Computed values

α-quartz SiO2 [P3221], P dopant on a Si site next to a Sn dopant on a Si site (PSi–SnSi), q = +1 / r2SCAN / Bader charge on a single O atom at 0.7 Å from the defect centre: -1.45 e / Bader charge on a single O atom at 2.2 Å from the defect centre: -1.58 e / Bader charge on a single O atom at 2.4 Å from the defect centre: -1.41 e / Bader charge on a single O atom at 2.7 Å from the defect centre: -1.57 e / Bader charge on a single O atom at 2.8 Å from the defect centre: -1.57 e / Bader charge on a single O atom at 2.9 Å from the defect centre: -1.41 e
monoclinic HfO2 [P21/c], N dopant on an O site next to the O vacancy (NO–VO), charge state +1, at two O sites coordinated by 3 Hf at 2.04–2.14 Å and 4 Hf at 2.14–2.25 Å, respectively / r2SCAN / Bader charge on a single O atom at 4.0 Å from the defect centre: -1.35 e / Bader charge on a single O atom at 5.0 Å from the defect centre: -1.32 e / Bader charge on a single Hf atom at 5.0 Å from the defect centre: 2.66 e / Bader charge on a single O atom at 5.1 Å from the defect centre: -1.34 e
amorphous Al2O3 with 7.2 OH groups/nm², O atom (bonded to C) of intact adsorbed RuCpEt(CO)2, 0.90 nm⁻² coverage / r2SCAN on r2SCAN+rVV10 geometries (remark: one small patch, and a learned potential made the glass; the surface is metastable, as it has a lower form) / ground-state Bader charge of O: -1.15 e / final-state Bader charge of O, including the core-hole charge: -0.67 e / Bader electrons gained by the adsorbate upon core-hole creation (overestimates the charge transfer): 0.07